First-principles data

Formula	Symmetry	Case	Method	Remark	Result
rhodium (Rh)	No. 225	relaxed [111] tensile loading at a fixed hydrostatic pressure of 8 GPa, with the pressurized crystal as the stress and strain reference	r2SCAN	run without spin, though a magnetic state lies lower at the highest stress	relative change in volume ΔV/V0 under 1% tensile strain 0.6 %; relative change in volume ΔV/V0 under 2.5% tensile strain 1.5 %; relative change in volume ΔV/V0 under 5% tensile strain 3.0 %; relative change in volume ΔV/V0 under 7.5% tensile strain 4.6 %
CoSi2	Fm-3m	fluorite-type structure, in uniaxial strain normal to (111), lateral lattice held	r2SCAN	-	relative change in volume ΔV/V0 under 1.2% tensile strain 1.2 %; relative change in volume ΔV/V0 under 3% tensile strain 3.0 %; relative change in volume ΔV/V0 under 6% tensile strain 6.0 %; relative change in volume ΔV/V0 under 9% tensile strain 9.0 %; relative change in volume ΔV/V0 under 10.5% tensile strain 10.5 %; relative change in volume ΔV/V0 under 11.2% tensile strain 11.3 %
gallium arsenide (GaAs)	No. 216	ordered alloy with zinc at a site fraction x = 1/8 on the gallium sublattice, F-43m Ga7ZnAs8 cell, zero net charge, [111] tensile loading, transverse and shear stresses relaxed	r2SCAN	-	relative change in volume ΔV/V0 under 1% tensile strain 0.5 %; relative change in volume ΔV/V0 under 2.5% tensile strain 1.4 %; relative change in volume ΔV/V0 under 5% tensile strain 2.8 %; relative change in volume ΔV/V0 under 7.5% tensile strain 4.4 %; relative change in volume ΔV/V0 under 10% tensile strain 6.3 %; relative change in volume ΔV/V0 under 12.5% tensile strain 8.3 %
ruthenium aluminide (RuAl)	No. 221	under uniaxial tension along [211], all other stress components relaxed	r2SCAN	run without spin, though a magnetic state lies lower at the highest stress; past the first instability in r2SCAN	relative change in volume ΔV/V0 under 15% tensile strain 7.1 %; relative change in volume ΔV/V0 under 17.5% tensile strain 8.0 %; relative change in volume ΔV/V0 under 20% tensile strain 9.0 %; relative change in volume ΔV/V0 under 22.5% tensile strain 10.0 %; relative change in volume ΔV/V0 under 25% tensile strain 10.9 %; relative change in volume ΔV/V0 under 27.5% tensile strain 11.7 %
alumina (Al2O3)	No. 167	α-Al2O3 structure type, tensile axis ∥ [2-1-10], other σij = 0	r2SCAN	past the first instability in r2SCAN	relative change in volume ΔV/V0 under 15% tensile strain 9.9 %; relative change in volume ΔV/V0 under 17.5% tensile strain 12.0 %; relative change in volume ΔV/V0 under 20% tensile strain 14.2 %
GaN	P63mc	wurtzite structure, in biaxial tension in (0001), equal strains in the plane, free along its normal	r2SCAN	-	relative volume change at 12% biaxial strain 18.1 %; relative volume change at 14% biaxial strain 20.0 %; relative volume change at 15% biaxial strain 19.6 %; relative volume change at 15.2% biaxial strain 18.7 %; relative volume change at 16% biaxial strain 6.7 %
silicon carbide (SiC)	No. 186	polytype 4H, tensile axis [2-1-13], other σij = 0	r2SCAN	-	relative change in volume ΔV/V0 under 1% tensile strain 0.8 %; relative change in volume ΔV/V0 under 2.5% tensile strain 2.0 %; relative change in volume ΔV/V0 under 5% tensile strain 4.0 %; relative change in volume ΔV/V0 under 7.5% tensile strain 6.0 %; relative change in volume ΔV/V0 under 10% tensile strain 8.0 %; relative change in volume ΔV/V0 under 12.5% tensile strain 10.1 %
barium titanate (BaTiO3)	No. 99	tetragonal perovskite structure, in shear on (001) along [010], other stresses relaxed	r2SCAN	in r2SCAN the structure is unstable, or nearly so, even before it's strained	shear-induced dilatation at 12.2% shear strain 4.2 %; shear-induced dilatation at 13.1% shear strain 5.0 %; shear-induced dilatation at 14% shear strain 5.7 %; shear-induced dilatation at 15.8% shear strain 7.6 %; shear-induced dilatation at 17.5% shear strain 9.8 %
gallium oxide (Ga2O3)	No. 12	β-Ga2O3 type, a > c > b, monoclinic angle 104°, [10-1] tension, other stress components relaxed	r2SCAN	past the first instability in r2SCAN	relative change in volume ΔV/V0 under 10% tensile strain 5.1 %; relative change in volume ΔV/V0 under 10.6% tensile strain 5.6 %; relative change in volume ΔV/V0 under 11.2% tensile strain 6.3 %; relative change in volume ΔV/V0 under 12.5% tensile strain 8.0 %
lithium tantalate (LiTaO3)	No. 161	LiNbO3-type, uniaxial strain perpendicular to (10-10), lateral lattice parameters fixed	r2SCAN	-	relative change in volume ΔV/V0 under 9% tensile strain 9.0 %; relative change in volume ΔV/V0 under 9.4% tensile strain 9.4 %; relative change in volume ΔV/V0 under 9.8% tensile strain 9.8 %; relative change in volume ΔV/V0 under 10.5% tensile strain 10.5 %; relative change in volume ΔV/V0 under 12% tensile strain 12.0 %
tungsten (W)	No. 229	under uniaxial tension along [221], all other stress components relaxed	r2SCAN	-	relative change in volume ΔV/V0 under 1% tensile strain 0.4 %; relative change in volume ΔV/V0 under 2.5% tensile strain 1.1 %; relative change in volume ΔV/V0 under 5% tensile strain 2.1 %; relative change in volume ΔV/V0 under 7.5% tensile strain 3.2 %; relative change in volume ΔV/V0 under 10% tensile strain 4.2 %; relative change in volume ΔV/V0 under 12.5% tensile strain 5.3 %
aluminum arsenide (AlAs)	No. 216	under uniaxial tension along [100], all other stress components relaxed	r2SCAN	-	relative change in volume ΔV/V0 under 15% tensile strain 6.9 %; relative change in volume ΔV/V0 under 17.5% tensile strain 8.4 %; relative change in volume ΔV/V0 under 20% tensile strain 10.1 %; relative change in volume ΔV/V0 under 22.5% tensile strain 11.9 %; relative change in volume ΔV/V0 under 25% tensile strain 13.8 %; relative change in volume ΔV/V0 under 27.5% tensile strain 15.8 %
aluminum nitride (AlN)	No. 186	ordered alloy with arsenic at a site fraction x = 1/8 on the nitrogen sublattice, wurtzite-type, uncharged Al8N7As cell in space group P3m1, under pure shear stress along [-12-10] on (10-10), remaining stresses relaxed	r2SCAN	-	shear-induced dilatation at 1.4% shear strain 0.0 %; shear-induced dilatation at 3.5% shear strain 0.0 %; shear-induced dilatation at 7% shear strain -0.1 %; shear-induced dilatation at 10.5% shear strain -0.3 %; shear-induced dilatation at 14% shear strain -0.7 %; shear-induced dilatation at 15.8% shear strain -1.0 %
lithium niobate (LiNbO3)	No. 161	LiNbO3 structure, (10-10) biaxial tension, equal in-plane strains, zero out-of-plane normal stress	r2SCAN	-	relative volume change at 6.9% biaxial strain 10.9 %; relative volume change at 8% biaxial strain 12.9 %; relative volume change at 10% biaxial strain 16.2 %
titanium nitride (TiN)	No. 225	fully relaxed (110)[001] shear deformation	r2SCAN	past the first instability in r2SCAN	shear-induced dilatation at 31.5% shear strain 0.7 %; shear-induced dilatation at 35% shear strain 1.2 %; shear-induced dilatation at 38.5% shear strain 2.4 %; shear-induced dilatation at 42% shear strain 5.1 %; shear-induced dilatation at 45.5% shear strain 7.7 %
tantalum nitride (TaN)	No. 187	WC structure, uniaxial tensile stress along [0001] superimposed on a constant 4 GPa hydrostatic pressure, stress and strain measured from the pressurized state	r2SCAN	-	relative change in volume ΔV/V0 under 15% tensile strain 11.1 %
Si3N4	P63/m	β-Si3N4-type structure, in compression along [2-1-10], other stresses relaxed	r2SCAN	-	(V − V0)/V0 at 12% strain in compression -5.8 %; (V − V0)/V0 at 14% strain in compression -6.8 %; (V − V0)/V0 at 14.2% strain in compression -7.0 %
boron arsenide (BAs)	No. 216	under uniaxial tension along [110], all other stress components relaxed	r2SCAN	-	relative change in volume ΔV/V0 under 30% tensile strain 17.4 %
aluminum (Al)	No. 225	(111) biaxial tension, equal in-plane strains, zero out-of-plane normal stress	r2SCAN	-	relative volume change at 12% biaxial strain 14.5 %; relative volume change at 13% biaxial strain 15.5 %; relative volume change at 14% biaxial strain 16.5 %
molybdenum (Mo)	No. 229	under uniaxial tension along [110], all other stress components relaxed	r2SCAN	-	relative change in volume ΔV/V0 under 1% tensile strain 0.4 %; relative change in volume ΔV/V0 under 2.5% tensile strain 1.0 %; relative change in volume ΔV/V0 under 5% tensile strain 2.1 %; relative change in volume ΔV/V0 under 7.5% tensile strain 3.3 %; relative change in volume ΔV/V0 under 10% tensile strain 4.5 %; relative change in volume ΔV/V0 under 12.5% tensile strain 5.8 %
indium phosphide (InP)	No. 216	fully relaxed (111)[-1-12] shear deformation	r2SCAN	-	shear-induced dilatation at 21% shear strain -0.9 %; shear-induced dilatation at 24.5% shear strain -1.1 %; shear-induced dilatation at 28% shear strain -1.4 %
copper (Cu)	No. 225	fully relaxed (110)[001] shear deformation	r2SCAN	past the first instability in r2SCAN	shear-induced dilatation at 21% shear strain 3.7 %; shear-induced dilatation at 24.5% shear strain 4.8 %; shear-induced dilatation at 26.4% shear strain 5.5 %; shear-induced dilatation at 28% shear strain 6.0 %; shear-induced dilatation at 29.8% shear strain 6.5 %; shear-induced dilatation at 31.5% shear strain 7.1 %
tungsten disilicide (WSi2)	No. 139	C11b-type structure, tensile axis [100], uniaxial stress state	r2SCAN	past the first instability in r2SCAN	relative change in volume ΔV/V0 under 15% tensile strain 9.2 %; relative change in volume ΔV/V0 under 15.7% tensile strain 9.5 %; relative change in volume ΔV/V0 under 16.2% tensile strain 9.6 %; relative change in volume ΔV/V0 under 16.9% tensile strain 9.7 %; relative change in volume ΔV/V0 under 17.5% tensile strain 9.5 %
Au	Fm-3m	in shear on (111) along [-1-12], other stresses relaxed	r2SCAN	past the first instability in r2SCAN	shear-induced dilatation at 10.5% shear strain 0.5 %; shear-induced dilatation at 12.2% shear strain 0.7 %; shear-induced dilatation at 14% shear strain 0.9 %; shear-induced dilatation at 15.7% shear strain 1.2 %; shear-induced dilatation at 17.5% shear strain 1.5 %; shear-induced dilatation at 21% shear strain 2.1 %